According to r²SCAN-D4/SMD//B3LYP-D4 with no outer waters, the solution equilibrium [Cr(H₂O)₆]^3+ + C₂H₄O₇P₂^4- <=> [Cr(C₂H₅O₇P₂)(OH)(H₂O)₃]^- + 2 H₂O (water as solvent) (ligand, in any protonation state: 1-hydroxyethane-1,1-diphosphonate) (remark: the same calculation in ωB97M-V/SMD missed its lab check; the method's mean absolute error on like measurements is 10.1 log units) has a log10 of the binding constant at 25 °C of 54.9.
According to r²SCAN-D4/SMD//B3LYP-D4 with 12 explicit outer waters, the reaction [Ba(H₂O)₉]²⁺ + NO₃⁻ ⇌ [Ba(NO₃)(H₂O)₈]⁺ + H₂O in aqueous solution (ligand, in any protonation state: nitrate) (remark: the same calculation in ωB97M-V/SMD missed its lab check; the method's mean absolute error on like measurements is 2.9 log units) has a log10 of the binding constant at 25 °C of 3.9.
According to ωB97M-V/SMD//B3LYP-D4 with 12 explicit outer waters, the aqueous-phase ligand exchange [Cu(H₂O)₄]⁺ + C₉H₆NO⁻ → [Cu(C₉H₆NO)(H₂O)] + 3 H₂O (ligand, in any protonation state: 8-hydroxyquinolinate) (remark: this method missed its lab check; the method's mean absolute error on like measurements is 2.5 log units) has a log10 of the binding constant at 25 °C of 7.7 and a standard Gibbs energy of reaction at 25 °C of -44.0 kJ/mol.
According to LC-ωPBE-D3(BJ)/SMD//B3LYP-D4 with no outer waters, the anation of [NiBr(H₂O)₅]⁺ by Br⁻ to yield [NiBr₂(H₂O)₄] and H₂O in aqueous medium (remark: the same calculation in ωB97M-V/SMD missed its lab check; the method's mean absolute error on like measurements is 10.4 log units) has a log10 of the binding constant at 25 °C of 4.6.
At the r²SCAN-D4/SMD//B3LYP-D4 with 12 explicit outer waters level, [Rh(H₂O)₆]³⁺(aq) + C₃H₄N₂(aq) ⇌ [Rh(C₃H₄N₂)(H₂O)₅]³⁺(aq) + H₂O (ligand, in any protonation state: imidazole) (remark: the same calculation in ωB97M-V/SMD missed its lab check; the method's mean absolute error on like measurements is 2.9 log units) shows a log10 of the binding constant at 25 °C of 12.1.
At the r²SCAN-D4/SMD//B3LYP-D4 with no outer waters level, the aqueous equilibrium [Ti(H2O)6]³⁺ + C4H4O6²⁻ ⇌ [Ti(C4H4O6)(H2O)4]⁺ + 2 H2O (ligand, in any protonation state: L-tartrate) (remark: the same calculation in ωB97M-V/SMD missed its lab check; the method's mean absolute error on like measurements is 10.1 log units) shows a log10 of the binding constant at 25 °C of 21.9.
According to ωB97M-V/SMD//B3LYP-D4 with 12 explicit outer waters, the substitution of C₃H₄N₂ for H₂O in aqueous [Pd(C₃H₄N₂)(H₂O)₃]²⁺ to form [Pd(C₃H₄N₂)₂(H₂O)₂]²⁺ (ligand, in any protonation state: imidazole) (remark: this method missed its lab check; the method's mean absolute error on like measurements is 2.5 log units; a structure keeps a stray imaginary mode) has a log10 of the binding constant at 25 °C of 9.7 and a standard Gibbs energy of reaction at 25 °C of -55.1 kJ/mol.
At the ωB97M-V/C-PCM//B3LYP-D4 with no outer waters level, the aqueous complexation reaction [Fe(H₂O)₆]³⁺ + C₆H₈N₃O₂⁻ = [Fe(C₆H₉N₃O₂)(OH)(H₂O)₃]²⁺ + 2 H₂O (ligand, in any protonation state: L-histidinate) (remark: the same calculation in ωB97M-V/SMD missed its lab check) shows a log10 of the binding constant at 25 °C of 43.2.
At the ωB97M-V/SMD//B3LYP-D4 with 12 explicit outer waters level, the aqueous equilibrium [Ru(NO3)(H2O)5]⁺ + NO3⁻ ⇌ [Ru(NO3)2(H2O)4] + H2O (ligand, in any protonation state: nitrate) (remark: this method missed its lab check; the method's mean absolute error on like measurements is 2.5 log units) shows a log10 of the binding constant at 25 °C of -1.0 and a standard Gibbs energy of reaction at 25 °C of 5.5 kJ/mol.
According to ωB97M-V/SMD//B3LYP-D4 with 12 explicit outer waters, the reaction of [Ge(H₂O)₄]²⁺ with C₄H₄O₆²⁻ in water to give [Ge(C₄H₄O₆)(H₂O)] and 3 H₂O (ligand, in any protonation state: L-tartrate) (remark: this method missed its lab check; the method's mean absolute error on like measurements is 2.5 log units) has a log10 of the binding constant at 25 °C of 12.9 and a standard Gibbs energy of reaction at 25 °C of -73.6 kJ/mol.
At the PBE0-D3(BJ)/SMD//B3LYP-D4 with no outer waters level, the aqueous equilibrium [Pt(CH3N5)(OH)(H2O)2]⁺ + CH2N5⁻ ⇌ [Pt(CH2N5)2(H2O)2] + H2O (ligand, in any protonation state: 5-aminotetrazolate) (remark: the same calculation in ωB97M-V/SMD missed its lab check; the method's mean absolute error on like measurements is 10.0 log units) shows a log10 of the binding constant at 25 °C of 14.7.
At the LC-ωPBE-D3(BJ)/SMD//B3LYP-D4 with no outer waters level, the aqueous equilibrium [Ce(H2O)8]³⁺ + C8H4O4²⁻ ⇌ [Ce(C8H4O4)(H2O)8]⁺ (ligand, in any protonation state: phthalate) (remark: the same calculation in ωB97M-V/SMD missed its lab check; the method's mean absolute error on like measurements is 10.4 log units) shows a log10 of the binding constant at 25 °C of 10.4.
According to PBE0-D3(BJ)/SMD//B3LYP-D4 with no outer waters, [Ce(H₂O)₈]³⁺(aq) + C₃H₅O₃⁻(aq) ⇌ [Ce(C₃H₅O₃)(H₂O)₇]²⁺(aq) + H₂O (ligand, in any protonation state: L-lactate) (remark: the same calculation in ωB97M-V/SMD missed its lab check; the method's mean absolute error on like measurements is 10.0 log units) has a log10 of the binding constant at 25 °C of 6.1.
According to r²SCAN-D4/SMD//B3LYP-D4 with no outer waters, the aqueous equilibrium [Ag(H2O)5]⁺ + C10H12N2O8⁴⁻ ⇌ [Ag(C10H12N2O8)(H2O)]³⁻ + 4 H2O (ligand, in any protonation state: ethylenediaminetetraacetate) (remark: the same calculation in ωB97M-V/SMD missed its lab check; the method's mean absolute error on like measurements is 10.1 log units; a structure keeps a stray imaginary mode) has a log10 of the binding constant at 25 °C of 22.5.
At the PBE0-D3(BJ)/SMD//B3LYP-D4 with no outer waters level, the aqueous equilibrium [Pb(H2O)6]²⁺ + C10H12N2O8⁴⁻ ⇌ [Pb(C10H12N2O8)]²⁻ + 6 H2O (ligand, in any protonation state: ethylenediaminetetraacetate) (remark: the same calculation in ωB97M-V/SMD missed its lab check; the method's mean absolute error on like measurements is 10.0 log units) shows a log10 of the binding constant at 25 °C of 41.1.
According to ωB97M-V/C-PCM//B3LYP-D4 with no outer waters, the aqueous-phase ligand exchange [Cu(C₅H₇O₂)(H₂O)₄]⁺ + C₅H₇O₂⁻ → [Cu(C₅H₇O₂)₂(H₂O)₂] + 2 H₂O (ligand, in any protonation state: acetylacetonate) (remark: the same calculation in ωB97M-V/SMD missed its lab check) has a log10 of the binding constant at 25 °C of 16.7.